vdW-DF3-opt2 gives In4Ga2N3As3 (P3m1) a density of states within about 0.4 eV of the Fermi level of 0.151 states/eV per atom.

r²SCAN+SOC gives a neutral Hf-on-Pt antisite in Hf6PtSn (Pm-3) (32-atom cell) a density of states within about 0.4 eV of the Fermi level of 1.037 states/eV per atom.